1. Pb2GeSi in C222: DFT-PBEsol density 8.848 g/cm³, mean nearest-neighbour (NN) spacing 2.871 Å, a-axis lattice constant 3.119 Å, b-axis lattice constant 7.872 Å, c-axis length 7.873 Å, ⟨d⟩ from the Pb site to its 6 NNs 2.967 Å
2. RuCoCdAl in P4mm: DFT-PBE density 8.573 g/cm³, mean nearest-neighbour (NN) spacing 2.579 Å, a-axis lattice constant 3.021 Å, c-axis length 6.354 Å, ⟨d⟩ from the Cd site to its 14 NNs 2.923 Å
3. lanthanum zirconium oxide in Fd$\bar{3}$m, uniaxial strain ε = -3% along [110]: DFT-PBEsol density 6.223 g/cm³, mean nearest-neighbour (NN) spacing 2.144 Å, smallest first-neighbour distance of oxygen 2.064 Å, longest O bond length in the first coordination shell 2.328 Å, average transverse strain 0.848 %; vs experiment: unstrained La2Zr2O7 (pyrochlore, Fd-3m): density 6.07 g/cm³ (single crystal, X-ray density, X-ray diffraction)
4. NbSi$_{2}$Ti in R$\bar{3}$m: DFT-PBEsol density 5.037 g/cm³, mean nearest-neighbour (NN) spacing 2.522 Å, a-axis lattice constant 3.564 Å, c-axis length 17.71 Å, ⟨d⟩ from the Si site to its 6 NNs 2.532 Å